We ran transition-state theory on r2SCAN+rVV10 on (1-ethyl-1,4-cyclohexadiene)(ethylbenzene)ruthenium adsorbed on a full inhibitor layer of butylphosphonic acid (bound by BuPO3H2 → PC4H10O3* + ½ H2; 5.7 per nm²), less one molecule per cell, on bare Ru(0001) (1.57 nm² cell) (remark: not checked against measurements; the reference layer relaxed to a lower form; with estimated vibrations) and found that its molecular desorption activation energy from the local Arrhenius slope at 250 °C is 0.67 eV, its log10(A$_{des}$ / s⁻¹) for molecular desorption at 250 °C is 19.1, its log10[k$_{des}$,mol (s⁻¹)] at 150 °C is 11.1 and its log10[k$_{des}$,mol (s⁻¹)] at 250 °C is 12.6.
When the ($\mathrm{F_{O}}$–$\mathrm{B_{Si}}$) defect complex in α-quartz SiO$_2$ in P3$_2$21 (charge -1, spin 1/2, about C1 symmetry, nucleus: O with 2 Si at 1.59 to 1.65 Å, 1.65 Å from the atom with the most spin) is calculated with hybrid DFT (HSE06) (remark: this charge is never the stable one), the oxygen-17 hyperfine interaction tensor eigenvalue closest to zero is -113 MHz, the ¹⁷O principal hyperfine coupling constant (middle by magnitude) is -114 MHz, the ¹⁷O principal hyperfine coupling constant (largest in magnitude) is -149 MHz and the core contribution to the ¹⁷O Fermi contact term is 7.26 MHz.
We ran B2GP-PLYP-D3(BJ)//ωB97X-D3(BJ) on the gas-phase dissociative electron attachment e⁻ + Ta(tBu)F4 → Ta(tBu)F3⁻ + F (remark: not checked against measurements) and found that its 0 K thermochemical threshold energy is 5.02 eV.
When In$_4$NiLa in Cmcm (r²SCAN geometry, a < c < b setting) is calculated with hybrid DFT (HSE06), the G/A (ballistic) across (111) is 0.418 ×10¹⁵ S/m².
We ran dielectric-dependent range-separated hybrid r2SCAN on Pt on Mo's site in free-standing monolayer 2H-MoSe2 (remark: a charge is only barely stable) and found that its q at E$_F$ = E$_{VBM}$ + E$_g$/2 is 0.00 e, its most positive stable charge state is 1 e and its stable charge state, min. is -2 e.
When the gas-phase ion-pair formation e⁻ + BS → B⁺ + S⁻ + e⁻ is calculated with B2GP-PLYP-D3(BJ)//ωB97X-D3(BJ) (remark: not checked against measurements), the 0 K thermochemical threshold energy is 12.19 eV.
When the reaction N-H* + Ru(tmm)(CO)3 → N-Ru(CO)3(tmm·H)* (Ru(tmm)(CO)3 = tricarbonyl(trimethylenemethane)ruthenium) at a full inhibitor layer of butylamine (bound by BuNH2 → C4H11N*; 1.7 per nm²) on amorphous Si$_3$N$_4$ film surface with NH$_2$ and NH site densities of 4.3 and 4.3 nm⁻², respectively (cell footprint 1.16 nm², gas pressure set to 10 Pa) is calculated with transition-state theory on optB88-vdW//r2SCAN+rVV10 (remark: not checked against measurements; a higher saddle may lie on the way; an unconfirmed saddle; its edge-sharing tetrahedra may be unusually reactive; one patch of a glass that a learned potential made; other bonds change too; the product can fall back, so it assumes a further step that takes 1 s; the slab has a lower form; with estimated vibrations), the log10 of the site-normalised net rate (s⁻¹) at 150 °C, parallel reactions not considered is -5.1, the log10 of the site-normalised net rate (s⁻¹) at 250 °C, parallel reactions not considered is -4.6 and the log10 of the site-normalised net rate (s⁻¹) at 350 °C, parallel reactions not considered is -5.7.
When an O atom (neighbours Zn at 1.92 Å (which has 4 O), Zn at 1.99 Å (4 O), Zn at 2.01 Å (4 O), In at 2.21 Å (5 O); 2.47 Å from the defect) at interstitial H (charge 0; as H on metal; nearest metals Zn at 1.7 Å, Zn at 1.8 Å, Zn at 2.9 Å, Zn at 3.2 Å and Zn at 3.2 Å) in amorphous In-Zn oxide (In:Zn = 1:5) is calculated with LAK on r2SCAN geometries (remark: a learned potential made the glass; this form is never the stable one in HSE06), the Fermi contact coupling A$_{iso}$ of ¹⁷O is -33.5 MHz, the ¹⁷O HFC tensor principal value of least magnitude is -17.8 MHz, the principal ¹⁷O hyperfine coupling constant of intermediate magnitude is -18.1 MHz and the principal ¹⁷O hyperfine coupling constant of largest magnitude is -64.4 MHz.